{"compound": "F-43m GaSb with [Te_Sb] = 1.1×10²¹ cm⁻³ (6.25% of Sb sites)", "system": "ordered neutral dopants, lattice constants fixed at pristine r2SCAN+rVV10 values", "method": "r2SCAN", "remark": "not checked against measurements; rough, as the carriers share unlike valleys", "calculated E_g(strained) − E_g(unstrained) for the dopant-induced lattice strain alone [eV]": -0.093}
{"compound": "C-doped GaSb (F-43m, 2.7×10²⁰ cm⁻³, 1.56% of Sb sites substituted)", "system": "ordered neutral dopants, lattice constants fixed at pristine r2SCAN+rVV10 values", "method": "r2SCAN", "remark": "not checked against measurements", "calculated E_g(strained) − E_g(unstrained) for the dopant-induced lattice strain alone [eV]": 0.094}
{"compound": "Sn-doped GaAs (F-43m, 3.4×10²⁰ cm⁻³, 1.56% of As sites substituted)", "system": "neutral dopants in a periodic supercell, undoped r2SCAN lattice parameters", "method": "r2SCAN", "remark": "not checked against measurements", "calculated E_g(strained) − E_g(unstrained) for the dopant-induced lattice strain alone [eV]": -0.034}